Task: estimate the DFT-PBEsol result for Mn3Si (trimanganese silicide) (space group No. 223) (at 8 GPa).
Answer: net spin moment 0.35 μ_B/atom

Task: estimate the LDA+U result for monoclinic FeNbO4 (space group P2/c) (+1% biaxial strain in the (001) plane).
Answer: net spin moment 0.83 μ_B/atom

Q: What does DFT-PBEsol give for Sr3Mn2O5 (space group Cmmm)?
A: The net spin moment is 0.67 μ_B/atom.

Q: What does DFT-r2SCAN give for Fe2Ni (space group P-3m1)?
A: The net spin moment is 2.22 μ_B/atom.

Task: estimate the DFT-r2SCAN result for Ni3Au (space group No. 194) (on the lattice of Ni3In).
Answer: net spin moment 0.51 μ_B/atom
Experimentally, unstrained Ni0.75Au0.25 (alloy, Fm-3m) has a saturation moment per atom of 0.32 μB (quenched solid solution, from saturation magnetisation extrapolated to 0 K).

Task: estimate the DFT-r2SCAN result for W5Mn3 (space group No. 123).
Answer: net spin moment 0.58 μ_B/atom

Q: What does AM05 give for Co5Ag3 (space group Pmm2)?
A: The net spin moment is 1.08 μ_B/atom.

Q: What does optB88-vdW give for Cu2Sb-type manganese aluminum germanide (-1% uniaxial strain along [100])?
A: The net spin moment is 0.58 μ_B/atom.
As measured, unstrained MnAlGe (Cu2Sb type, P4/nmm) has a saturation moment per atom of 0.567 μB (spontaneous moment).

Q: What does MS-B86bl give for BaNdV2O5 (space group No. 123)?
A: The net spin moment is 0.71 μ_B/atom.

Q: What does DFT-PBEsol give for MnAl2GeO6 (space group R3)?
A: The net spin moment is 0.50 μ_B/atom.

Q: What does DFT-r2SCAN give for Fe2NiB (space group No. 82) (+1.5% uniaxial strain along [100])?
A: The net spin moment is 1.38 μ_B/atom.

Q: What does HSE12s give for CrZn12 (space group No. 204) (remark: not the ground state)?
A: The net spin moment is 0.31 μ_B/atom.